{"formula": "methylated amorphous SiO2 (a model of SiOCH), with 2.8 Si-CH3 and 1.4 OH per nm², carrying the product of O-H* + Ru(PhEt)(Et-chd) → O-Ru(PhEt)(Et-chd·H)*", "case": "reaction Ru(PhEt)(Et-chd·H)* + H2 → RuH(PhEt)* + Et-chd·H2, 1.45 nm² cell", "xc": "ωB97M-V//r2SCAN+rVV10", "remark": "not checked against measurements; a higher saddle may lie on the way; a lower path may exist; an unconfirmed saddle; its electronic state is in doubt; one patch of a glass that a learned potential made; the slab may have a lower form", "barrier height measured from the adsorbed state [eV]": 1.44, "TS energy relative to separated reactants [eV]": 1.37}
{"formula": "H-terminated Si(001)-(2×1) except at the reaction site", "case": "reaction Br* + H* → HBr(g) (recombinative desorption) at the two atoms of one dimer (Ge-Br and Ge-H), 2.36 nm² cell", "xc": "HSE06-D3(BJ)//r2SCAN+rVV10", "remark": "r2SCAN+rVV10 missed its lab check on barriers; the saddle may be that of another motion", "activation energy [eV]": 2.01, "reverse activation energy from the adsorbed products [eV]": 0.05, "overall barrier height, largest energy difference between any state and a later, higher one, counting desorption [eV]": 2.42}
{"formula": "clean β2(2×4) reconstruction of GaAs(001)", "case": "reaction Ga(CH3)3(g) → Ga(CH3)2* + CH3* (dissociative adsorption) at the two atoms of one dimer (bare As and bare As), the dimer is a top one, 2.55 nm² cell", "xc": "r2SCAN+rVV10", "remark": "this method missed its lab check on barriers; a barrierless path may exist", "ΔE‡ (from the adsorbed state) [eV]": 1.29, "transition state energy with respect to the isolated reactants [eV]": 0.68, "reverse reaction barrier [eV]": 1.95, "Ea,overall (largest energy increase from any state to a later one) [eV]": 1.29}
{"formula": "OH-terminated amorphous Al2O3 (7.2 OH nm⁻²)", "case": "reaction Si2H6 → SiH2(SiH3)* + H*, 1.11 nm² cell", "xc": "HSE06-D3(BJ)//r2SCAN+rVV10", "remark": "r2SCAN+rVV10 missed its lab check on barriers; a lower path may exist; includes a surface proton's move; one patch of a glass that a learned potential made; the saddle may be that of another motion; the slab has a lower form", "barrier height measured from the adsorbed state [eV]": 1.45}
{"formula": "aminated monoclinic HfO2(001), with 3.8 bridging NH2 and 3.8 bridging OH per nm²", "case": "reaction N-H* + Hf(NMe2)4 → N-Hf(NMe2)3* + HNMe2 (first ligand exchange), 1.06 nm² cell", "xc": "HSE06-D3(BJ)//r2SCAN+rVV10", "remark": "r2SCAN+rVV10 missed its lab check on barriers", "ΔE‡ (from the adsorbed state) [eV]": 0.61, "transition state energy with respect to the isolated reactants [eV]": -1.06, "reverse activation energy from the adsorbed products [eV]": 0.71, "overall barrier height, largest energy difference between any state and a later, higher one, counting desorption [eV]": 0.61}
{"formula": "amorphous hydrogenated silicon with 10 at.% hydrogen content (simulated as H12Si108)", "case": "reaction Si-H + H2O → Si-OH + H2 of one molecule with one Si-H bond, at one 1.5 Å bond picked for a low product, with the attacked Si bonded to 1 H and 3 Si, and the leaving H to 1 Si", "xc": "rev-vdW-DF2 on r2SCAN+rVV10 geometries", "remark": "barely checked against measurements; a learned potential made the glass; probably about 0.2 eV too low, to judge by coupled cluster on molecules", "energy barrier relative to the most stable pre-reaction complex at the bond [eV]": 1.30}
{"formula": "OH-terminated amorphous Ta2O5 (4.7 OH nm⁻²)", "case": "reaction MoOCl4 → MoOCl3* + Cl* (with one of the surface's O pulled off it and onto the Mo), 1.27 nm² cell", "xc": "rev-vdW-DF2//r2SCAN+rVV10", "remark": "r2SCAN+rVV10 missed its lab check on barriers; a lower path may exist; includes a surface proton's move; one patch of a glass that a learned potential made; the slab has a lower form", "barrier height measured from the adsorbed state [eV]": 0.46}
{"formula": "clean Si(001)-(2×1) under −1.5% biaxial strain", "case": "reaction N (adatom) + Si (top layer) → N (top layer) + Si (adatom) (an adatom's exchange into the top layer), 2.29 nm² cell", "xc": "r2SCAN+rVV10", "remark": "not checked against measurements", "activation energy [eV]": 1.03, "reverse reaction barrier [eV]": 0.51, "Ea,overall (largest energy increase from any state to a later one) [eV]": 1.03}
{"formula": "amorphous TiO2 with 4.1 OH per nm²", "case": "reaction O-H* + HfI4 → O-HfI3* + HI, 1.46 nm² cell", "xc": "r2SCAN+rVV10", "remark": "this method missed its lab check on barriers; one patch of a glass that a learned potential made", "barrier height measured from the adsorbed state [eV]": 0.65, "TS energy relative to separated reactants [eV]": -1.61}
{"formula": "Si0.75Ge0.25(001)-(2×1) with H background coverage around the reaction site, fully strained to Si (−1.0%)", "case": "reaction SiH2Cl2(g) → SiH2Cl* + Cl* (dissociative adsorption) at the two atoms of one dimer (bare Ge and bare Ge), 2.36 nm² cell", "xc": "HSE06-D3(BJ)//r2SCAN+rVV10", "remark": "r2SCAN+rVV10 missed its lab check on barriers; one random arrangement of the alloy", "ΔE‡ (from the adsorbed state) [eV]": 0.33, "transition state energy with respect to the isolated reactants [eV]": -0.20, "reverse reaction barrier [eV]": 1.63, "Ea,overall (largest energy increase from any state to a later one) [eV]": 0.33}
{"formula": "(10-10)-oriented β-Si3N4 covered by NH2 and NH species at respective areal densities of 4.5 and 4.5 per nm²", "case": "etch step (*N)3Si(NH2) + HF(g) → (*N)3SiF + NH3(g) (HF replacing NH2), 1.32 nm² cell", "xc": "r2SCAN+rVV10", "remark": "this method missed its lab check on barriers; a higher saddle may lie on the way; the saddle covers only a later part of the step", "barrier height ΔE‡ above the adsorbed pre-reaction complex [eV]": 1.08, "barrier height relative to the separated reactants [eV]": 0.20}
{"formula": "amorphous SiBCN network in which 8% of the atoms are hydrogen (simulation cell Si28B24N54C8H10)", "case": "reaction Si-C + H2 → Si-H + H-C of one molecule with one Si-C bond, at one 1.82 Å bond picked for a low transition state, with the attacked Si bonded to 3 N and 1 C, and the leaving C to 1 B and 2 Si at angles of 106° and 133° to the bond", "xc": "rev-vdW-DF2 on r2SCAN+rVV10 geometries", "remark": "barely checked against measurements; the glass is a bond-switching model; other bonds change too; this glass's gap and easiest reactions may be those of defects; probably about 0.2 eV too low, to judge by coupled cluster on molecules; the attacked bond doesn't fully break", "energy barrier relative to the most stable pre-reaction complex at the bond [eV]": 1.55}
{"formula": "Si(100)-(2×1), with one H on each dimer atom", "case": "etch step (*Ge)(*Si)(*SiH)SiH + H(g) → (*Si)(*SiH)SiH2 + *Ge• (H• breaking the Si-Ge back bond, from the Si side; Ge in place of one of the site's Si neighbours), 1.18 nm² cell", "xc": "r2SCAN+rVV10", "remark": "this method missed its lab check on barriers; no saddle was found; semilocal DFT tends to lower or remove radicals' barriers", "ΔE‡ relative to the initial state [eV]": 0.00}
{"formula": "otherwise H-covered GaN(0001)-2×2 with N adatoms", "case": "reaction NH2* + H* → NH3(g) (recombinative desorption) at an adatom and the nearest rest atom (N-H and Ga-NH2), 1.05 nm² cell", "xc": "RPBE//r2SCAN+rVV10", "remark": "r2SCAN+rVV10 missed its lab check on barriers", "activation energy [eV]": 1.71, "reverse activation energy from the adsorbed products [eV]": 0.22, "overall barrier height, largest energy difference between any state and a later, higher one, counting desorption [eV]": 2.40}
{"formula": "NH-terminated TiN(111) (a full NH monolayer on the sites of the next N layer)", "case": "reaction N-H* + RuO4 → N-RuO3(OH)*, 0.93 nm² cell", "xc": "r2SCAN+rVV10", "remark": "this method missed its lab check on barriers; a structure isn't fully relaxed; includes a rearrangement of the surface", "barrier height measured from the adsorbed state [eV]": 0.67}
{"formula": "Cl/Ge(111)", "case": "reaction SiH2Cl2(g) + Cl* → H* + SiHCl3(g) (exchange with a surface group; the two bonds swap partners) at a surface Ge atom, 1.25 nm² cell", "xc": "r2SCAN+rVV10", "remark": "not checked against measurements", "ΔE‡ (from the adsorbed state) [eV]": 1.88, "transition state energy with respect to the isolated reactants [eV]": 1.64, "reverse activation energy from the adsorbed products [eV]": 2.25, "overall barrier height, largest energy difference between any state and a later, higher one, counting desorption [eV]": 1.88}
{"formula": "amorphous InGaZnO4 with a surface OH concentration of 6.9 per nm²", "case": "reaction O-H* + O-HfCl3* → (O)2HfCl2* + HCl (later ligand exchange; following O-H* + HfCl4 → O-HfCl3* + HCl; the grafted Hf is bonded to one O and one OH of the surface), 1.16 nm² cell", "xc": "ωB97M-V//r2SCAN+rVV10", "remark": "r2SCAN+rVV10 missed its lab check on barriers; a higher saddle may lie on the way; no saddle was found; one patch of a glass that a learned potential made", "activation energy [eV]": 1.50}
{"formula": "pristine Cu(111)", "case": "reaction SiH4 → SiH3* + H*, 0.88 nm² cell", "xc": "RPBE//r2SCAN+rVV10", "remark": "r2SCAN+rVV10 missed its lab check on barriers; the saddle may be that of another motion", "barrier height measured from the adsorbed state [eV]": 0.03, "TS energy relative to separated reactants [eV]": 0.47, "maximum activation energy from any minimum along the reaction path [eV]": 0.10}
{"formula": "pristine W(110)", "case": "reaction APTES → C9H22NO3Si* + H* (by C-H scission; APTES = (3-aminopropyl)triethoxysilane), 1.13 nm² cell", "xc": "r2SCAN+rVV10", "remark": "this method missed its lab check on barriers", "barrier height measured from the adsorbed state [eV]": 0.35, "TS energy relative to separated reactants [eV]": -2.54}
{"formula": "fluorinated β-Ga2O3(010), θ(F) = 11.6 nm⁻²", "case": "ligand transfer F* + HCl → Cl* + HF, which hands Cl to a top Ga atom (originally bonded to 3 F and 2 O), 1.37 nm² cell", "xc": "ωB97M-V//r2SCAN+rVV10", "remark": "r2SCAN+rVV10 missed its lab check on barriers; a higher saddle may lie on the way; the saddle covers only a later part of the step; the saddle may be that of another motion; the surface is metastable, as it has a lower form", "ΔE‡ relative to the initial state [eV]": 0.00, "TS energy relative to separated reactants [eV]": -0.66, "maximum energy climb along the path through desorption, from any state to a later one [eV]": 1.02}
{"formula": "m-ZrO2(-111) hydroxylated with 4.5 bridging OH nm⁻²", "case": "reaction O-H* + Ru(dmbd)(CO)3 → O-Ru(CO)3(dmbd·H)* (Ru(dmbd)(CO)3 = tricarbonyl(2,3-dimethylbutadiene)ruthenium), 1.33 nm² cell", "xc": "rev-vdW-DF2//r2SCAN+rVV10", "remark": "r2SCAN+rVV10 missed its lab check on barriers; a higher saddle may lie on the way; a lower path may exist", "barrier height measured from the adsorbed state [eV]": 1.58, "TS energy relative to separated reactants [eV]": 0.85}
{"formula": "amorphous HfSiO4", "case": "reaction Hf-O + H2O → Hf-OH + H-O of one molecule with one Hf-O bond, at one 2.01 Å bond picked for a low transition state, with the attacked Hf bonded to 6 O, and the leaving O to 1 Si and 1 Hf at an angle of 103° to the bond", "xc": "r2SCAN on r2SCAN+rVV10 geometries", "remark": "barely checked against measurements; a learned potential made the glass; other bonds change too; probably about 0.2 eV too low, to judge by coupled cluster on molecules; the search is unsure in glasses with a metal; next to no barrier is left with zero-point energy; the attacked bond doesn't fully break", "energy barrier relative to the most stable pre-reaction complex at the bond [eV]": 0.05}
{"formula": "pristine Ru(0001)", "case": "reaction C6H17N2Si* + H2 → SiMe2(NMe2)2 + H* at a full inhibitor layer of bis(dimethylamino)dimethylsilane (bound by SiMe2(NMe2)2 → SiC6H17N2* + ½ H2; 1.9 per nm²), 1.57 nm² cell", "xc": "optB88-vdW//r2SCAN+rVV10", "remark": "r2SCAN+rVV10 missed its lab check on layers' densities and losses; the reference surface relaxed to a lower form", "barrier height measured from the adsorbed state [eV]": 0.43, "TS energy relative to separated reactants [eV]": 0.35, "maximum activation energy from any minimum along the reaction path [eV]": 0.67, "ΔE, separated reactants → adsorbed products [eV]": -0.55, "ΔEr for non-interacting reactants going to non-interacting products [eV]": 0.56, "energy of desorption of the volatile product [eV]": 1.11}
{"formula": "native cobalt oxide, modelled as wurtzite CoO(0001) with 5.7 bridging OH/nm²", "case": "reaction OH* + Hacac → acac* + H2O (Hacac = acetylacetone (enol)), 1.40 nm² cell", "xc": "r2SCAN+rVV10", "remark": "this method missed its lab check on barriers", "barrier height measured from the adsorbed state [eV]": 0.10, "TS energy relative to separated reactants [eV]": -0.79}